Simulation summary

Formula  Space group  Case  Functional  Remark  Result
tungsten carbide  #187  Hf diffusion by exchange with a vacancy, W-site substitutional–vacancy pair, vacancy also on the W site  optB86b-vdW on r2SCAN geometries  not checked against measurements; activation energies built on it missed their lab check  migration barrier within the (001) plane 3.91 eV; upper bound on the 3D migration barrier 3.97 eV; maximum saddle-point energy of the dopant-moving jumps, with the lowest dopant–vacancy pair as zero 2.23 eV
nickel disilicide  #225  Na diffusion by exchange with a vacancy, Si-site substitutional–vacancy pair, vacancy also on the Si site  PBEsol on r2SCAN geometries  not checked against measurements; activation energies built on it missed their lab check  barrier to long-range 3D migration 1.39 eV; maximum saddle-point energy of the dopant-moving jumps, with the lowest dopant–vacancy pair as zero 1.39 eV